DFT results

cotunnite (Cl2Pb), (010) in-plane biaxial strain of +3.6% by DFT-PBEsol (remark: without LO-TO splitting) → top optical phonon 219 cm-1
YP in Fm-3m, on the lattice of YAs by MACE-MPA-0 (machine-learned potential) (remark: without LO-TO splitting) → top optical phonon 183 cm-1